DFT results

Crystal  System  Method  Remark  Thermodynamically stable charge state with EF at the valence band maximum of amorphous InGa3Zn2O8 [e]  Stable charge state at the CBM of amorphous InGa3Zn2O8 [e]
Hf-site Zn near the a-HfO2/a-InGa3Zn2O8 interface  1.3 Å from interface 2 in a-HfO2, coordinated by 6 O  r2SCAN  one site in one model; shallow levels aren't counted  0.00  -2
Al-site In near the a-Al2O3/a-InGa3Zn2O8 interface  5.2 Å from interface 1 in a-Al2O3, coordinated by 6 O  r2SCAN  one site in one model; shallow levels aren't counted; a stable charge may be missing  1  0.00